Computed values

r²SCAN+SOC run on Ag₃AuIn₂La₂Mg₂ in C2, fixed Mg₂La₂Ag₃AuAl₂ cell finished: density of states within about 0.2 eV of the Fermi level = 0.672 states/eV per atom
DFT-PBEsol run on Hf₂Nb₅ in R3̄m finished: density of states within about 0.2 eV of the Fermi level = 1.528 states/eV per atom
PBEsol+SOC run on Ag₅ScSi in P4/mmm, fixed ScPt₅Si cell finished: density of states within about 0.2 eV of the Fermi level = 0.561 states/eV per atom
DFT-r2SCAN run on HfRh in Cmcm finished: density of states within about 0.2 eV of the Fermi level = 0.552 states/eV per atom, mean Fermi velocity = 4.466 10⁵ m/s, Drude plasma energy (mean over directions) = 4.311 eV, resistivity times mean free path, ρλ (mean over directions) = 13.49 10⁻¹⁶ Ω m²